- BaLaNO [R3m]: DFT-PBEsol (remark: doubtful: the cell's symmetry or starting geometry may have kept it from a lower structure; without LO-TO splitting) ω_max(Γ) 443 cm^-1